DFT results

According to WC, AlB$_2$N$_3$ [Imm2] (+2.25% shear, axes [010] and [001]) has a CBM effective mass of 0.40 m0. At the GGA-PBE level, a sheet of FeS shows a lowest optical phonon frequency at Γ (imaginary shown as negative) of 248.0 cm^-1. According to SevenNet-l3i5 (machine-learned potential), SiPb [I-4m2] has a heat of formation of 0.62 eV/atom. According to SevenNet-0 (machine-learned potential), Zr$_2$Si$_3$C$_3$Sn$_2$ [R3m] (remark: doubtful: it includes the strain energy of another functional's geometry) has a heat of formation of 0.23 eV/atom.